Calculated properties

oxygen interstitial in melt-quenched amorphous InGaZnO4 (270 K/ps), at a site where it rests at charge 0 as a peroxide ion, with O bonded to Zn at 1.91 Å, Ga at 2.05 Å, and O bonded to Ga at 1.98 Å, Zn at 1.99 Å, Fermi level at the conduction band minimum, against ½O2 by DD-PBE0 (remark: a learned potential made the glass; not checked against measurements, and a related check on crystals missed; a single hole may be bound too weakly; one site in one model) => formation energy (charge -1) -0.63 eV
P at the Ir/β-Si3N4 coincidence phase boundary, (111) plane of Ir against (0001) plane of β-Si3N4, Γ = 1/1.60 atoms/nm², 25:3 interface supercell, twisted by 30°, Si3N4 lattice strained 3.2% and 3.2% by PBEsol (remark: the same calculation in r2SCAN missed its lab check; an idealized interface, with no sites tried inside the Si3N4; includes a transfer of charge that parted faces wouldn't have) => Rice-Wang change in the work of separation per solute atom (negative if embrittling) (solute on the Si3N4 fracture surface) 1.37 eV
Dy-doped polar orthorhombic Hf0.5Zr0.5O2 (Pca2₁) with Dy on 12.5% of cation sites and charge-compensating vacancies on 3.12% of O sites, cell and ions relaxed to zero stress, single Hf14Zr14Dy4O62 SQS cell by r2SCAN+rVV10 (remark: not checked against measurements) => mean optical permittivity 4.75
wurtzite AlN with Gd on 33.3% of the cation sites, (0001) film at -1% biaxial strain, one quasi-random Al32Gd16N48 cell, lowest unconstrained path found for polarization reversal in 48 formula units by r2SCAN (remark: not checked against measurements) => switching barrier 20.7 meV per formula unit